Calculated properties

r2SCAN gives Pd8As in I4/mmm an average partial charge on palladium by Bader partitioning of -0.03 e and an average partial charge on arsenic by Bader partitioning of 0.22 e.
r2SCAN gives Ru2AlSi in Fm-3m an average partial charge on ruthenium by Bader partitioning of -1.42 e, an average partial charge on aluminum by Bader partitioning of 2.21 e and an average partial charge on silicon by Bader partitioning of 0.63 e.
r2SCAN gives MgZrZn4 in P6/mmm an average partial charge on magnesium by Bader partitioning of 1.56 e, an average partial charge on zirconium by Bader partitioning of 1.32 e and an average partial charge on zinc by Bader partitioning of -0.72 e.
r2SCAN gives La2CrNi3As4 in P-4m2 an average partial charge on lanthanum by Bader partitioning of 1.56 e, an average partial charge on chromium by Bader partitioning of 0.68 e, an average partial charge on nickel by Bader partitioning of -0.16 e and an average partial charge on arsenic by Bader partitioning of -0.83 e.
r2SCAN+rVV10 predicts that ordered CsGdSe0.5S1.5 in P3m1 has an average partial charge on cesium by Bader partitioning of 0.78 e, an average partial charge on gadolinium by Bader partitioning of 1.93 e, an average partial charge on selenium by Bader partitioning of -1.31 e and an average partial charge on sulfur by Bader partitioning of -1.37 e.
r2SCAN+rVV10 gives C14H14CuN2O6 in P-1 an average partial charge on nitrogen by Bader partitioning of -1.32 e, an average partial charge on hydrogen by Bader partitioning of 0.16 e, an average partial charge on copper by Bader partitioning of 1.21 e, an average partial charge on carbon by Bader partitioning of 0.46 e and an average partial charge on oxygen by Bader partitioning of -1.22 e.
r2SCAN+U predicts that ordered CeI1.5Cl1.5 in P-6 has an average partial charge on cerium by Bader partitioning of 2.00 e, an average partial charge on iodine by Bader partitioning of -0.58 e and an average partial charge on chlorine by Bader partitioning of -0.75 e.
r2SCAN predicts that LiSr2ScSi2 in Ibam has an average partial charge on lithium by Bader partitioning of 0.85 e, an average partial charge on strontium by Bader partitioning of 1.33 e, an average partial charge on scandium by Bader partitioning of 1.45 e and an average partial charge on silicon by Bader partitioning of -2.48 e.